r²SCAN+rVV10 run on O₂ on Ge(100)-(2×1) where every dimer carries one OH on one atom and one H on the other, the OH always on the same side of the row, associative (non-dissociative) adsorption at 0.78 nm⁻² (remark: not checked against measurements; at best metastable, as a reacted form is lower in r2SCAN+rVV10; a bond of the surface opens) finished: adsorption energy (negative if bound) = -0.70 eV
r²SCAN ΔSCF run on corundum (Al₂O₃), Zn-on-Al substitution (Zn_{Al}), charge -1, atom: Al with 6 O at 1.90 to 1.92 Å, 2.7 Å from the defect (remark: such values missed their lab check, which had only other elements) finished: core-level Al 2p binding-energy shift (relative to the perfect crystal) = -0.64 eV, initial-state part of the Al 2p shift (relative to the perfect crystal) = -0.63 eV, final-state (screening) part of the Al 2p shift (relative to the perfect crystal) = -0.01 eV